Computed values

* beryllium monoxide (#186), (0001) cleavage, wurtzite structure, with a stepped cut in a cell of 5.39 × 5.39 Å at 60°: HSE06 on r²SCAN geometries (remark: not checked against measurements; may depend on the slab's thickness; may be of another magnetic state) relaxed work of separation (both faces together, for the lowest structure found in r2SCAN) 4.30 J/m²